With PBEsol+D3, we obtain for C₅H₅NO₃S [P2₁/c, no. 14] a calculated min. direct gap of 2.625 eV.
Calculations on Cu2TiTe3 [P21/m] with HSE06+D3(BJ) yield a calculated min. direct gap of 0.275 eV.
In experiments on GeO2 (P3121), the band gap is 6.6 eV (hexagonal, quartz type). Calculations on α-quartz germanium(IV) oxide with r2SCAN yield a calculated min. direct gap of 4.150 eV.
With PBE0, we obtain for ordered K₂LiAl₀.₅Ga₀.₅P₂ [I222, no. 23] (at 8 GPa) a calculated min. direct gap of 3.544 eV.